rev-vdW-DF2 predicts that the band of the bend of OH bonded to Si (the higher in wavenumber of 2 such; one mode per cell) at the reacting site before the step O-H* + SiMe3Cl → O-SiMe3* + HCl on amorphous SiO2 with 4.1 OH/nm² (1.5 nm² cell) (remark: not checked against measurements; one small patch, and a learned potential made the glass) has an infrared intensity per cell for polarization perpendicular to the surface of 12 km/mol.